DFT results

According to PBEsol+DMFT, orthorhombic Mn$_5$Co in Pmmm, no. 47 has a largest persistent d-electron local moment in the paramagnet of 0.366 μB, a max. d-shell μ$_{inst}$ of 2.095 μB and a quasiparticle mass renormalization of 1.493. According to PBEsol+DMFT, Mg7MnO8 in P4/mmm (+1% uniaxial strain along [110], other dimensions held) has a largest persistent d-electron local moment in the paramagnet of 4.820 μB and a max. d-shell μ$_{inst}$ of 4.837 μB. At the PBEsol+DMFT level, AlB2-type niobium diboride shows a largest persistent d-electron local moment in the paramagnet of 0.074 μB, a max. d-shell μ$_{inst}$ of 1.678 μB and a quasiparticle mass renormalization of 1.062. At the PBEsol+DMFT level, K2NiF4-type La$_2$NiO$_4$ (+1.5% uniaxial deformation along [001]) (remark: not the ground state) shows a largest persistent d-electron local moment in the paramagnet of 1.824 μB and a max. d-shell μ$_{inst}$ of 1.879 μB.